* Pb<sub>2</sub>TiSnO<sub>6</sub> (Pmm2): PBEsol direction-averaged hole mass m<sub>h</sub> (harmonic mean) 0.597 m_e